Within HSE06 (relaxed in HSE06), F_O in amorphous Ga-Zn oxide (Ga:Zn = 5:1) (for E$_F$ at the conduction band minimum and ½F$_2$ and ½O$_2$ reservoirs, at the oxygen site formerly bound to gallium at 1.81 and 1.92 Å and zinc at 2.02 Å) (remark: a learned potential made the glass; not checked against measurements; one site in one model) is found to have an E^f (q = +1) of -0.30 eV.